First-principles data

crystal & symmetry & system & theory & remark & κL ∥ a (within one 100 nm grain) [W m-1 K-1] & intragrain lattice thermal conductivity along b for a grain size of 100 nm [W m-1 K-1] & lattice thermal conductivity along the c axis within a single 100 nm grain [W m-1 K-1] \\
\hline
triclinic YMnGeO5 & P-1 & T = 300 K & r2SCAN+U & - & 2.9 & 3.3 & 3.1 \\
BaCu2SnSeS3 & P1 & at 300 K & r2SCAN+rVV10 & - & 0.94 & 0.71 & 1.1 \\
trigonal BaCa2P2 & P-3m1 & T = 300 K & r2SCAN+rVV10 & - & 3.0 & 3.0 & 1.9 \\
tetragonal Cu4ZrTe4 & I-42m & T = 600 K & r2SCAN+rVV10 & - & 1.2 & 1.2 & 1.0 \\
InAl3Te4 & P63mc & at 300 K & r2SCAN+rVV10 & - & 7.8 & 7.8 & 0.24 \\
orthorhombic AgCrSnSe4 & Imma & T = 600 K & r2SCAN & - & 1.0 & 1.1 & 0.95 \\
orthorhombic ZrO2 & Pnma & T = 600 K & r2SCAN & - & 4.2 & 5.3 & 4.3 \\
PtTe2F & C2/m & at 300 K & r2SCAN+rVV10 & - & 0.91 & 7.4 & 2.0 \\
K2ZnTe2 & Ibam & at 300 K & r2SCAN+rVV10 & - & 0.65 & 0.52 & 1.3 \\
M'-type ErTaO4 & - & T = 600 K & r2SCAN & - & 3.2 & 2.2 & 3.2 \\
monoclinic BaBi2Ga2O7 & C2 & T = 300 K & r2SCAN & - & 1.4 & 1.1 & 1.0 \\
trigonal ZnMn2O6 & P-31m & T = 600 K & r2SCAN+U & metallic, and in good metals electrons carry most of the heat; the lattice part leaves out scattering by electrons, so may be too high & 3.4 & 3.4 & 1.8 \\
monoclinic Ba3Al2P4 & C2/c & T = 600 K & r2SCAN+rVV10 & - & 0.78 & 0.91 & 0.81 \\
Cu4PtO5 & P2/m & at 600 K & r2SCAN & - & 9.7 & 8.6 & 9.5 \\
monoclinic IrBr3 & C2/m & T = 300 K & r2SCAN+rVV10 & - & 5.5 & 5.3 & 1.1 \\
trigonal Sc2TeO6 & P321 & T = 300 K & r2SCAN & - & 4.1 & 4.1 & 4.9 \\